First-principles data

PBEsol on HSE06 geometries gives Hf on La's site next to interstitial O in hexagonal La2O3 [P-3m1] (charge 0, spin 1/2, about Cs symmetry, nucleus: La with 7 O at 2.37 to 2.71 Å, 2.56 Å from the atom with the most spin, mean of 2 alike) (remark: this charge is never the stable one; the isotropic part lacks core polarization) a ¹³⁹La Fermi contact hyperfine coupling of -10.5 MHz and an anisotropic HF constant b of ¹³⁹La (defined by A∥ = a + 2b) of 1.13 MHz.